Calculated properties

## SnCu2Zr [P6_3/mmc]
SOGGA results
calculated VBM–CBM gap: 0.00 eV

## SnIn2C [P6_3/mmc]
DFT (PBEsol) results
calculated VBM–CBM gap: 0.00 eV

## Co2GdGe2 [I4/mmm], [001], [100] shear strain component = +1.5%
PBEsol+U results
calculated VBM–CBM gap: 0.00 eV

## Nb2ZrSiC4 [R3m]
DFT (PBEsol) results
calculated VBM–CBM gap: 0.00 eV

## MoNbTe4 [P-3m1]
r²SCAN-L results
calculated VBM–CBM gap: 0.00 eV

## Pb3Sb2O8 [C2/m]
hybrid DFT (HSE06) results
calculated VBM–CBM gap: 3.03 eV

## Nb3SnC [Cmcm], +3% biaxial strain in the (100) plane
DFT (r2SCAN) results
calculated VBM–CBM gap: 0.00 eV

## Hf2CAs [P6_3/mmc], biaxially strained by -1% in the (0001) plane
SCAN results
calculated VBM–CBM gap: 0.00 eV